Computed values

* TaPt6Al (P4/mmm): EAM (force field) V/N 15 A^3/atom